Simulation summary

* CaRuO2Se (P4/mmm): LDA (remark: doubtful) maximum site-projected spin moment 0.000 μB
* Nb2CuAl (Pmmm), +1% biaxial strain in the (001) plane: BLYP calculated VBM–CBM gap 0.00 eV
* zinc-blende SnGe, -1% equibiaxial strain in (110): LAK calculated VBM–CBM gap 0.00 eV
* Sc4Te2Se (R-3m): PBEsol DOS within ~0.2 eV of E_F 0.987 states/eV per atom